{"formula": "Ag₂Cu₃Cl₄Br", "sg": "#160", "case": "(112̄0) surface, 3.9 Å thick", "xc": "DFT (LDA)", "electron affinity χ [eV]": 4.2}
{"formula": "alpha-Li₃Sb", "case": "(0001) surface, 12.5 Å thick", "measured": "Li3Sb (hexagonal, P63/mmc): electron affinity = 2.9 eV (n-type photocathode)", "xc": "DFT-PBE", "electron affinity χ [eV]": 2.2}
{"formula": "In6Se5S", "sg": "Cm", "case": "sheet, 1 layer", "xc": "PBE+D3(BJ)", "remark": "doubtful", "electron affinity χ [eV]": 4.4}
{"formula": "MgGeN₂", "sg": "#156", "case": "(112̄0) surface, 9.6 Å thick", "xc": "PBEsol+D3", "electron affinity χ [eV]": 3.9}